Computed values

Mg2SiGeP3Bi (P1, No. 1) / r2SCAN meta-GGA / average distance between Ge and its 3 nearest neighbours 2.362 angstrom
Hg4SiGe3Se4 (Cm, No. 8) / GGA-PBEsol / average distance between Ge and its 3 nearest neighbours 2.610 angstrom / average distance between Si and its 3 nearest neighbours 2.479 angstrom